DFT results

- Sc2Pt10SbAs [I4/mmm]: LDA (remark: doubtful: the average over energy may be far from the value at the Fermi level itself, and can even change the other way) DOS near EF (about ±0.4 eV) 0.241 states/eV per atom